First-principles data

formula, space group, system, experiment, theory, remark, electron affinity [eV]
cesium oxide (Cs₂O), "R3̄m, rhombohedral", "(112̄0) face, 8.5 Å film", Cs2O (R-3m): electron affinity = 0.6 eV (approximate), PBE+D3(BJ), -, 1.43
(010)-oriented TlRbTe surface, "Pnma, orthorhombic", 7.7 Å film, -, DFT-PBEsol, -, 2.79
lanthanum hexaboride (LaB₆), "Pm3̄m, cubic", "(111) face, 4.8 Å film", -, DFT-PBE, -, 3.99
(112̄0)-oriented ordered Si₀.₅Ge₀.₂₅Sn₀.₂₅ surface, "R3m, rhombohedral", "6.1 Å film, hydrogen-capped", -, DFT-PBEsol, -, 3.39
(001)-oriented Ruddlesden-Popper strontium orthotitanate surface, -, 18.8 Å film, -, DFT-PBE, -, 1.99
AgP₂BiSe₆, "R3̄, rhombohedral", "nanosheet, 2 layers", -, PBE+D3(BJ), -, 4.07
(010)-oriented GeCSi₆ surface, "Cm, monoclinic", 3.7 Å film, -, DFT-PBE, -, 4.36
(101̄0)-oriented w-boron nitride surface, -, 8.8 Å film, "BN (cubic, F-43m): electron affinity = -0.3 eV", HSE06@PBE, -, 1.99
(110)-oriented zircon-type lutetium phosphate surface, -, 4.8 Å film, -, PBE+D3, -, 2.94
tungsten sulfoselenide (WSeS), "P3̄m1, trigonal", "nanosheet, 5 layers", -, PBE+D3(BJ), doubtful, 3.61
antimony telluride (Sb₂Te₃), -, "neutral missing Te atom (3-fold site) in a sheet, 35-atom cell", -, DFT-HSE06, -, 4.36
(010)-oriented TlAgTe surface, "Pnma, orthorhombic", 4.9 Å film, -, DFT-PBE, -, 3.18